rhombohedral SnBaNa$_2$Cl$_6$ in R3
functional: HSE
calculated smallest direct gap: 4.771 eV